At the PBEsol on HSE06 geometries level, Mn on the Ga site complexed with Be on the Ga site in wurtzite gallium(III) nitride (#186) (charge +1, spin 1, about Cs symmetry, nucleus: Mn with 4 N at 1.72 to 1.84 Å, part of the defect and with the most spin) (remark: transition-metal guests' couplings missed their lab check; the orbital term is left out, and may be large) shows an isotropic ⁵⁵Mn HFC a_iso of -85.0 MHz and a dipolar part T of the ⁵⁵Mn hyperfine interaction (A∥ = a_iso + 2T) of -25.1 MHz.